Computed values

## In<sub>2</sub>CN<sub>2</sub>O<sub>2</sub> (P6<sub>3</sub>/mmc)
SevenNet-l3i5 (machine-learned potential) results
volume: 13 Å3/atom

## Nb<sub>3</sub>RuN<sub>4</sub> (P-3m1)
DFT-r2SCAN results
formation energy: -0.8 eV/atom